First-principles data

When HfGa (space group Pbcm, No. 57) (r2SCAN-relaxed structure, c < b < a) is calculated with LAK, the average Fermi velocity is 3.45 ×10⁵ m/s. When HfV₂H₄ (space group I4₁/a, No. 88) (r2SCAN-relaxed structure) is calculated with hybrid DFT (HSE06), the average Fermi velocity is 3.75 ×10⁵ m/s.